{"formula": "NbOI2", "sg": "C2", "case": "sheet, 1 layer", "xc": "HSE06@PBE", "ionisation energy [eV]": 5.51}
{"formula": "SnGe₂N₄", "sg": "#11", "case": "(0 1 0) facet, 8.1 Å film", "xc": "PBEsol", "ionisation energy [eV]": 5.82}
{"formula": "GaBP2", "sg": "P-4m2", "case": "(100) surface, 12.3 Å film", "xc": "r²SCAN+rVV10", "ionisation energy [eV]": 4.90}
{"formula": "zinc-blende aluminum nitride", "case": "(1 1 0) facet, 7.7 Å film", "xc": "PBE+D3(BJ)", "ionisation energy [eV]": 5.40, "experiment": "AlN (P63mc): ionisation energy = 9.5 eV (air-exposed epitaxial film, unchanged after sputter and anneal, synchrotron ARUPS)"}
{"formula": "InGaSSe", "sg": "R3m", "case": "sheet, 2 layers", "xc": "PBEsol+D3(BJ)", "remark": "doubtful", "ionisation energy [eV]": 5.50}
{"formula": "ordered Ga₀.₅Al₀.₅P₀.₅Sb₀.₅", "case": "(112̄0)-oriented film, about 8 Å thick (on the ordered crystal's own axes), with Bi for the outermost Sb", "xc": "PBE", "ionisation energy [eV]": 4.76}
{"formula": "AlBiO₃", "sg": "#148", "case": "(112̄0) facet, 5.0 Å film", "xc": "PBEsol", "ionisation energy [eV]": 5.92}
{"formula": "InCl (indium(I) chloride)", "sg": "#63", "case": "(0 0 1) facet, 13.4 Å film", "xc": "PBE", "ionisation energy [eV]": 5.01}